a hydrogen-like model (on r2SCAN+rVV10's band mass) predicts that an As substitutional on Se in ZnCu₂SiSe₄ (No. 62) (remark: a hydrogen-like estimate) has an acceptor level above the VBM of 0.12 eV and a depth of the defect's deepest level from the nearer band edge of 0.12 eV.

r2SCAN, against HSE06's band edges predicts that an Al substitutional on Ti in TiPbO₃ (No. 160) has an acceptor level above the VBM of 0.04 eV and a depth of the defect's deepest level from the nearer band edge of 0.04 eV.

r2SCAN+rVV10, against HSE06's band edges predicts that H in an interstitial position in BiCa₂F (No. 14) has an acceptor level above the VBM of 0.63 eV and a depth of the defect's deepest level from the nearer band edge of 0.63 eV.

r2SCAN, against HSE06's band edges gives a N substitutional on O in V₂IrInO₈ (No. 12) an acceptor level above the VBM of 1.18 eV and a depth of the defect's deepest level from the nearer band edge of 1.18 eV.

r2SCAN+rVV10, against HSE06's band edges gives a Se substitutional on Br in ZnCuBr₃ (No. 21) an acceptor level above the VBM of 1.45 eV and a depth of the defect's deepest level from the nearer band edge of 1.45 eV.

r2SCAN, against HSE06's band edges predicts that H in an interstitial position in PbSb2O6-type SrSb₂O₆ has an acceptor level above the VBM of 4.83 eV.

a hydrogen-like model (on r2SCAN's band mass) gives a Sc substitutional on Hf in Hf₂N₂S (No. 194) (remark: a hydrogen-like estimate) an acceptor level above the VBM of 0.01 eV and a depth of the defect's deepest level from the nearer band edge of 0.01 eV.

r2SCAN, against HSE06's band edges gives P on S's site in Cu2ZnSiS4 (Pnma) an acceptor level above the VBM of 0.51 eV, a depth of the defect's deepest level from the nearer band edge of 0.51 eV, a defect luminescence band maximum of 1.89 eV and a classical capture barrier of 6.28 eV.

r2SCAN, against HSE06's band edges gives a P substitutional on S in AlInS₃ (No. 9) an acceptor level above the VBM of 0.86 eV and a depth of the defect's deepest level from the nearer band edge of 0.86 eV.

a hydrogen-like model (on r2SCAN's band mass) gives a Na substitutional on Sr in TaIrSr₂O₆ (No. 12) (remark: a hydrogen-like estimate) an acceptor level above the VBM of 0.11 eV and a depth of the defect's deepest level from the nearer band edge of 0.11 eV.

r2SCAN, against HSE06's band edges predicts that a Sc substitutional on Si in Al₃SiCN₃ (No. 156) has an acceptor level above the VBM of 1.41 eV and a depth of the defect's deepest level from the nearer band edge of 1.41 eV.

a hydrogen-like model (on r2SCAN+rVV10's band mass) predicts that a vacancy on the Na sublattice in YNaTe₂ (No. 166) has an acceptor level above the VBM of 0.04 eV and a depth of the defect's deepest level from the nearer band edge of 0.04 eV.

r2SCAN, against HSE06's band edges gives a Sc substitutional on Si in AlSi₃₄BC₃₄N₂ (No. 156) an acceptor level above the VBM of 0.59 eV and a depth of the defect's deepest level from the nearer band edge of 0.59 eV.